Computed values

DFT (PBEsol) gives Ag1 Nb4 (Fmmm) a density of states within about 0.2 eV of the Fermi level of 0.851 states/eV per atom.